First-principles data

Task: estimate the harmonic transition-state theory on r2SCAN+rVV10//rev-vdW-DF2 result for HCOOH* dissociation to COOH* + H* on CH2CHCH2/Mo(110) with 2.7 CH2CHCH2 species/nm² (surface cell area 1.12 nm²) (remark: the same calculation in rev-vdW-DF2 missed its lab check on clean surfaces' barriers; the barrier may be far too high, as the path may not begin at the reactant's lowest pose).
Answer: log10(k1/s⁻¹), forward step, T = 200 °C 10.7, log10(k1/s⁻¹), forward step, T = 300 °C 11.2 and log10(k1/s⁻¹), forward step, T = 400 °C 11.6

Task: estimate the r²SCAN result for a Fe-on-Si substitution in 4H-carborundum (Si(h) site, total magnetization 4 μ_B (q = 0) and 5 μ_B (q = -1)) (remark: such values missed their lab check).
Answer: emission FWHM at 0 K for electron capture in charge state 0 0.37 eV and PL FWHM (0 K, hole capture, initial charge -1) 0.30 eV